Calculated properties

Compound  System  Theory  Remark  ¹⁷O QCC (C_Q) [MHz]
InGaZnO4 quenched into the amorphous state at 270 K ps⁻¹  O atom (bonded to 1 In and 3 Ga at 1.86 to 2.62 Å), defect-free, melt-quenched sample 4  LAK on r2SCAN geometries  such values missed their lab check; a learned potential made the glass; the sign means little, as η is near 1  -3.26